Calculations on V2SiO4 (Fd-3m) (gap: own, wavelength: 589, thickness: 500) with r2SCAN+U with independent particles and r2SCAN+U's gap, at 589 nm yield a refractive index n at 589 nm (below the direct band gap) of 2.25 and a birefringence at 589 nm (if below the direct band gap) of 0.058. With r2SCAN with independent particles and G0W0's gap, at 589 nm, we obtain for ThNI (P4/nmm) (gap: G0W0, wavelength: 589, thickness: 500) a refractive index n at 589 nm (below the direct band gap) of 2.38 and a birefringence at 589 nm (if below the direct band gap) of 0.105. Calculations on HfO2 (P42/nmc) (gap: HSE06, wavelength: 589, thickness: 500) with r2SCAN with independent particles and HSE06's gap, at 589 nm yield a refractive index n at 589 nm (below the direct band gap) of 2.14 and a birefringence at 589 nm (if below the direct band gap) of 0.094. With r2SCAN with independent particles and G0W0's gap, at 589 nm, we obtain for CsScGeSe4 (I-4) (gap: G0W0, wavelength: 589, thickness: 500) a refractive index n at 589 nm (below the direct band gap) of 2.21 and a birefringence at 589 nm (if below the direct band gap) of 0.134. With r2SCAN with independent particles and G0W0's gap, at 589 nm, we obtain for LiScGeS4 (Pnma) (gap: G0W0, wavelength: 589, thickness: 500) a refractive index n at 589 nm (below the direct band gap) of 2.39 and a birefringence at 589 nm (if below the direct band gap) of 0.200. Calculations on Mn2SiO4 (Fddd) (gap: HSE06, wavelength: 589, thickness: 500) with r2SCAN with independent particles and HSE06's gap, at 589 nm yield a refractive index n at 589 nm (below the direct band gap) of 1.88 and a birefringence at 589 nm (if below the direct band gap) of 0.029. Calculations on Sr2Bi3RuO12 (C2) (gap: HSE06, wavelength: 589, thickness: 500) with r2SCAN with independent particles and HSE06's gap, at 589 nm yield a refractive index n at 589 nm (below the direct band gap) of 2.41 and a birefringence at 589 nm (if below the direct band gap) of 0.547.